{"compound": "(1 0 0) phosphorus nitride imide surface", "space_group": "P212121", "system": "top layer H (out of NH), then N, N (out of NH) and P, from the bulk band edges", "method": "DFT-r2SCAN", "IP [eV]": 4.9}
{"compound": "double perovskite Sr2CoTeO6", "method": "r²SCAN+U", "magnetic moment per atom [μ_B/atom]": 0.0}